Crystal	Space group	System	expt.	Theory	Remark	Result
ScSeCl	-	freestanding sheet	-	DFT-LDA	-	EA 4.98 eV
Zr3TaS8	R-3m	sheet, 1 layer	-	rVV10	-	cleavage energy 0.37 J m⁻²
LiF₂H	P6₃/mmc	Hᵢ⁰, cell size N_atoms = 32	-	r²SCAN	doubtful: two programs disagree under PBEsol	maximum local spin moment 0.397 μB
LaSbP₂	Cm	Ca_La, 1 out of 9	-	r²SCAN	-	lattice parameter a 11.42 Å; unit-cell parameter b 3.959 Å; cell parameter along the c axis 4.362 Å; mean dopant–neighbour distance over the 9 closest atoms 3.192 Å; relative change in mean atomic volume -0.424 %
MoSnIn₂O₈	Cmmm	Sn_In⁰, cell size N_atoms = 24	-	r2SCAN+rVV10	doubtful: a missing or small moment may come from starting with too little spin, or none	total spin magnetic moment of the cell 0.000 μB; maximum local spin moment 0.002 μB
PbSr₃Te₄	P4/mmm	(110) face, 13.1-Å-thick slab	-	r2SCAN+rVV10	-	ionization energy 4.79 eV
D019 Co₃Mo	P6₃/mmc	-	-	r2SCAN-L	-	near-Fermi-level density of states (DOS, window half-width ≈ 0.4 eV) 0.838 states/eV per atom; spin polarization around the Fermi energy 1.83 %; maximum local spin moment 0.519 μB
Co₃Si₂	P3̄m1	(101̄0) face, 9.7-Å-thick slab	-	HISS	-	electron work function 4.55 eV
Ba2OsBiO6	R-3	S substituting for O, 1 in 18	-	HSE	not the ground state; doubtful: two programs disagree under PBEsol	total spin magnetic moment of the cell 9 μB
Bi₂Mg	C2/m	Bi_Mg⁰, 36-atom simulation cell, Bi-rich chemical potentials	-	r²SCAN	doubtful: the cells may differ in a second way, such as a distortion that only some of them made, so their differences needn't come from the stated change	formation energy E_f 0.78 eV
Ir2Rh	I41/amd	(001) surface, 17.2 Å film	-	r²SCAN	-	near-Fermi-level density of states (DOS, window half-width ≈ 0.2 eV) 1.042 states/eV per atom
In₃Zr₃Sc	P6₃/m	(0001) face, 12.2-Å-thick slab	-	DFT-LDA	doubtful: it includes the strain energy of another functional's geometry	surface energy σ 1.41 J m⁻²
AlIn₃As₄	Pm	Cd_Al (site 1 of 2), 1 out of 4	-	DFT-LDA	doubtful	total spin magnetic moment of the cell 0.000 μB; maximum local spin moment 0.000 μB
GaAl4As4Sb	I-4m2	-	-	GGA-PBEsol	-	E_form -0.32 eV/atom
Al₁₂W	Im3̄	Rh_W, 1 out of 4	-	rev-vdW-DF2	doubtful	near-Fermi-level density of states (DOS, window half-width ≈ 0.4 eV) 0.298 states/eV per atom
AlGa₄Sb₅	I4̄	(100) face, 4.8-Å-thick slab	Al0.2Ga0.8Sb (alloy, F-43m): band gap = 0.94 eV (300 K, cast ingot, p-type 8.6e17 to 2.8e18 cm-3, optical)	HSE	-	calculated lowest direct band-gap energy E_dir 0.428 eV
BiAgCs₂Br₆	I4/mmm	I_Br, 1 out of 18	-	LAK	doubtful: it includes the strain energy of another functional's geometry	ΔE_sub 0.58 eV
H2CoO2	P-3m1	-	-	HSE	-	magnetic moment 0.60 Bohr magnetons per atom
CdGeN₂	-	slab cut parallel to the (010) plane, slab thickness of about 14 Å, surface indexed in the ordered cell	-	GGA-PBEsol	-	calculated lowest direct band-gap energy E_dir 1.096 eV
BiSb₁₁Te₁₂	C2/m	two solute atoms far from each other	-	r2SCANh	doubtful: it includes the strain energy of another functional's geometry	pair interaction energy E_int (negative values indicate attraction) -0.002 eV
Cd₄Mg₃S₆Se	Cm	Au_Cd (site 1 of 4), 1 out of 8	-	r2SCAN+rVV10	-	total spin magnetic moment of the cell 1 μB; maximum local spin moment 0.269 μB
Y₃AsS₂	Immm	-	-	SevenNet-l3i5 (machine-learned potential)	without LO-TO splitting	highest Γ-point phonon frequency 259 cm-1
alpha-Sn	Fd-3m	Rh substituting for Sn, 1 in 32	-	vdW-DF-cx	-	ΔE_sub 1.22 eV
MgCdHgS3	-	(010) film, about 8 Å thick ({100} on the underlying tetragonal axes), with Te for the outermost S	-	HSE	-	EA 3.67 eV
Ga₂CuIr₂MnTi₂	P4̄m2	Ti_Cu⁰, cell size N_atoms = 32	-	SCAN+rVV10	-	near-Fermi-level density of states (DOS, window half-width ≈ 0.4 eV) 0.494 states/eV per atom; spin polarization around the Fermi energy 7.78 %; total spin magnetic moment of the cell 16.53 μB; maximum local spin moment 3.590 μB
ramsdellite-type TiO₂	-	Se_O (site 1 of 2), 1 out of 16	undoped TiO2 (phase not stated): band gap = 3.0 eV (bulk)	r2SCAN-L	-	calculated largest energy gap near the Fermi level 1.534 eV; calculated electronic gap between occupied and empty levels 1.534 eV
L12 Ir₃Ti	-	(111) face, 11.1-Å-thick slab	-	DFT-LDA	-	electron work function 5.36 eV
6H-Ta₂Ba₄O₉	P6₃/m	Pb_Ta, 1 out of 4	-	BEEF-vdW	-	ΔE_sub 9.48 eV
CdNa₂SiSe₄	I4̄	-	-	OFR2	-	electron effective mass m* 0.24 mₑ
Sn₄Ir₆La	P6̄m2	Arᵢ⁰, cell size N_atoms = 33	-	HISS	-	near-Fermi-level density of states (DOS, window half-width ≈ 0.4 eV) 0.338 states/eV per atom
SrSeO₃	P2₁/m	(001) face, 6.2-Å-thick slab	-	PBEsol+D3(BJ)	-	ionization energy 5.65 eV
Nb₂La₅O₁₂	C2/m	-	-	MACE-MPA-0 (machine-learned potential)	-	E_form -3.41 eV/atom